Calculated properties

hydroxylated monoclinic HfO2(-111), with 2.3 terminal OH and 2.3 bridging OH per nm², after replacing 3.1 OH per nm² by Cl, reaction OH(surface) + HCl(g) → Cl(surface) + H2O(g), 1.31 nm² cell | RPBE//r²SCAN+rVV10 (remark: not checked against measurements) | coverage-averaged reaction energy, 0 → this coverage -0.26 eV | mean ΔE_rxn from 1.5 nm⁻² up to this coverage -0.18 eV
RuAl [Pm-3m], S trapped at a vacancy of Ru, S next to 7 Ru and 4 Al, one Al atom moved from its own site to a site of Ru, including the vacancy's formation, S taken from H2S with release of H2, removed Ru referred to the pure element | r²SCAN (remark: not checked against measurements) | solution energy without ZPE correction 1.49 eV | ZPE-corrected solution energy 1.40 eV